First-principles data

monoclinic (P21/c) HfO2 with La on 6.25% of the cation sites and compensating vacancies on 1.56% of the O sites, clamped to the polar phase's (111) plane at +1% biaxial strain, in its own lowest orientation, one quasi-random Hf30La2O63 cell
functional: DFT (r2SCAN)
remark: not checked against measurements
shortest edge of the pseudocubic cell: 4.964 Å
middle edge of the pseudocubic cell: 5.128 Å
longest edge of the pseudocubic cell: 5.313 Å

HfO2, tetragonal, S.G. P42/nmc, cation sites 3.12% Al and 3.12% Ta, zero external stress, random alloy modelled by one Hf30AlTaO64 SQS
functional: DFT (PBEsol)
remark: not checked against measurements; the tetragonal cell is distorted, and is tetragonal only on average
shortest edge of the pseudocubic cell: 5.044 Å
middle edge of the pseudocubic cell: 5.076 Å
longest edge of the pseudocubic cell: 5.211 Å

orthorhombic Pca2₁ HfO2, epitaxially strained to the (111) plane of the polar phase at +2% biaxial strain, in its own lowest-energy orientation
functional: r2SCAN+rVV10
remark: not checked against measurements
shortest edge of the pseudocubic cell: 5.060 Å
middle edge of the pseudocubic cell: 5.076 Å
longest edge of the pseudocubic cell: 5.281 Å

tetragonal Hf0.5Zr0.5O2 (P42/nmc) whose cation sites are 6.25% Al and 6.25% Y and whose O sites are 3.12% vacant for charge compensation, zero external stress, random alloy modelled by one Hf14Zr14Al2Y2O62 SQS
functional: hybrid DFT (HSE06)
remark: not checked against measurements; the tetragonal cell is distorted, and is tetragonal only on average
shortest edge of the pseudocubic cell: 5.095 Å
middle edge of the pseudocubic cell: 5.102 Å
longest edge of the pseudocubic cell: 5.152 Å

non-polar orthorhombic HfO2 (space group Pbcn) co-doped with 6.25 cat.% Ca and 6.25 cat.% Mo, zero external stress, random alloy modelled by one Hf28Ca2Mo2O64 SQS
functional: DFT (PBEsol)
remark: not checked against measurements
shortest edge of the pseudocubic cell: 4.913 Å
middle edge of the pseudocubic cell: 5.203 Å
longest edge of the pseudocubic cell: 5.724 Å

Al-doped tetragonal (P42/nmc) ZrO2 with Al on 6.25% of cation sites and compensating vacancies on 1.56% of O sites, +1% biaxial strain relative to the polar phase's (001) plane, lowest-energy orientation for this phase, one Zr30Al2O63 SQS cell
functional: DFT (r2SCAN)
remark: not checked against measurements; the tetragonal cell is distorted, and is tetragonal only on average
shortest edge of the pseudocubic cell: 5.105 Å
middle edge of the pseudocubic cell: 5.153 Å
longest edge of the pseudocubic cell: 5.329 Å

Mg-doped tetragonal (P42/nmc) Hf0.5Zr0.5O2 with Mg on 3.12% of cation sites and compensating vacancies on 1.56% of O sites, -2% biaxial strain relative to the polar phase's (111) plane, lowest-energy orientation for this phase, one Zr16Hf15MgO63 SQS cell
functional: r2SCAN+rVV10
remark: not checked against measurements; the tetragonal cell is distorted, and is tetragonal only on average
shortest edge of the pseudocubic cell: 5.066 Å
middle edge of the pseudocubic cell: 5.071 Å
longest edge of the pseudocubic cell: 5.202 Å

Hf0.5Zr0.5O2, tetragonal, S.G. P42/nmc, cation sites 6.25% Al and 3.12% W, zero external stress, random alloy modelled by one Zr15Hf14Al2WO64 SQS
functional: r2SCAN+rVV10
remark: not checked against measurements; the tetragonal cell is distorted, and is tetragonal only on average
shortest edge of the pseudocubic cell: 5.049 Å
middle edge of the pseudocubic cell: 5.052 Å
longest edge of the pseudocubic cell: 5.233 Å

Pb-doped antipolar orthorhombic Pbca HfO2 with 9.38% Pb on the cation sites and 4.69% charge-compensating O vacancies on the O sites, zero external stress, random alloy modelled by one Hf29Pb3O61 SQS
functional: DFT (LDA)
remark: not checked against measurements
shortest edge of the pseudocubic cell: 4.982 Å
middle edge of the pseudocubic cell: 5.077 Å
longest edge of the pseudocubic cell: 5.213 Å

antipolar orthorhombic (Pbca) Hf0.5Zr0.5O2 with Sc on 6.25% of the cation sites and compensating vacancies on 1.56% of the O sites, clamped to the polar phase's (111) plane at -3% biaxial strain, in its own lowest orientation, one quasi-random Hf15Zr15Sc2O63 cell
functional: DFT (LDA)
remark: not checked against measurements
shortest edge of the pseudocubic cell: 4.924 Å
middle edge of the pseudocubic cell: 4.974 Å
longest edge of the pseudocubic cell: 5.124 Å

Sc-doped tetragonal (P42/nmc) ZrO2 with Sc on 6.25% of cation sites and compensating vacancies on 1.56% of O sites, +3% biaxial strain relative to the polar phase's (111) plane, lowest-energy orientation for this phase, one Zr30Sc2O63 SQS cell
functional: DFT (PBEsol)
remark: not checked against measurements; the tetragonal cell is distorted, and is tetragonal only on average
shortest edge of the pseudocubic cell: 5.119 Å
middle edge of the pseudocubic cell: 5.131 Å
longest edge of the pseudocubic cell: 5.232 Å

titanium-doped ZrO2, antipolar orthorhombic phase (Pbca), dopant concentration 25% of cation sites, zero external stress, random alloy modelled by one Zr24Ti8O64 SQS
functional: r2SCAN+rVV10
remark: not checked against measurements
shortest edge of the pseudocubic cell: 4.946 Å
middle edge of the pseudocubic cell: 5.015 Å
longest edge of the pseudocubic cell: 5.187 Å

tetragonal (P42/nmc) ZrO2 with La on 12.5% of the cation sites and compensating vacancies on 3.12% of the O sites, with the dopants filling adjacent cation planes in turn, normal to the polar phase's a axis, unstrained Zr28La4O62 supercell
functional: DFT (LDA)
remark: not checked against measurements; the tetragonal cell is distorted, and is tetragonal only on average
shortest edge of the pseudocubic cell: 5.094 Å
middle edge of the pseudocubic cell: 5.136 Å
longest edge of the pseudocubic cell: 5.148 Å

t-Hf0.5Zr0.5O2 (P42/nmc), +1% biaxial strain relative to the polar phase's (111) plane, lowest-energy orientation for this phase, one Hf16Zr16O64 SQS cell
functional: DFT (LDA)
remark: not checked against measurements
shortest edge of the pseudocubic cell: 5.032 Å
middle edge of the pseudocubic cell: 5.034 Å
longest edge of the pseudocubic cell: 5.139 Å

ZrO2 in the antipolar Pbca phase with Y substituting on 6.25% of cation sites and O-site vacancies on 1.56% (compensating) plus 3.12% (uncompensated) of O sites, zero external stress, random alloy modelled by one Zr30Y2O61 SQS
functional: r2SCAN+rVV10
remark: not checked against measurements
shortest edge of the pseudocubic cell: 5.046 Å
middle edge of the pseudocubic cell: 5.095 Å
longest edge of the pseudocubic cell: 5.260 Å

monoclinic ZrO2 (P21/c), epitaxially strained to the (011) plane of the polar phase at +2% biaxial strain, in its own lowest-energy orientation
functional: DFT (LDA)
remark: not checked against measurements
shortest edge of the pseudocubic cell: 4.897 Å
middle edge of the pseudocubic cell: 4.991 Å
longest edge of the pseudocubic cell: 5.318 Å